Simulation summary

formula & symmetry & system & functional & remark & result \\
\hline
SbAsS$_2$I$_2$ & P2$_1$/m & (4,4) superlattice & PET-OMat-S+D3(BJ) (machine-learned potential) & - & cell volume per atom 28 A^3/atom \\
molybdenum(IV) selenide & - & free-standing 2D crystal, bilayer, 180° twist, Se on top of Se & DFT-LDA & - & ionisation energy 5.6 eV \\
Cd2PCl & - & sheet, two layers, parallel, Cd over a hollow & PBE+D3(BJ) & - & length of lattice vector a 4.300 Å; mean nearest-neighbour (NN) spacing 2.546 Å; vertical height h between the lowest and highest atoms 11.04 Å; interlayer separation d (center to center) 7.232 Å \\
ordered PdSi$_{0.5}$Ge$_{0.5}$ & P2$_1$/c & (2,2) superlattice & r2SCAN+rVV10 & - & near-Fermi-level density of states (DOS, window half-width ≈ 0.4 eV) 0.297 states/eV per atom \\
TaAlAg$_2$ & Pccm & (2,2) superlattice & DFT (PBEsol) & - & near-Fermi-level density of states (DOS, window half-width ≈ 0.4 eV) 0.507 states/eV per atom \\
cubic CsPbBr3 & Pm-3m & - & DFT (PBEsol) & - & E$_f$ -1.4 eV atom⁻¹ \\
cadmium dichloride & - & free-standing 2D crystal, bilayer, 180° twist, Cl on top of Cl & HSE06 hybrid DFT & - & calculated band gap E$_g$ 5.2 eV \\
IrNi$_3$ & R$\bar{3}$m & - & DFT (PBE) & - & cell volume per atom 12 A^3/atom \\
LaAgO2 & R-3m & - & r2SCAN meta-GGA & - & cell volume per atom 19 A^3/atom \\
Hf$_3$Zr$_3$C$_2$N$_2$ & R32 & (1,1) superlattice & DFT (PBEsol) & - & E$_f$ -1.2 eV atom⁻¹ \\
CrFeTe2 & Pmma & 1 + 1 superlattice & DFT (PBE) & not the ground state & total magnetic moment per atom 1.3 μ_B/atom \\
Th$_2$Sn$_3$Bi$_3$ & R$\bar{3}$m & (1,1) superlattice & SCAN & doubtful: it includes the strain energy of another functional's geometry & E$_f$ -0.4 eV atom⁻¹ \\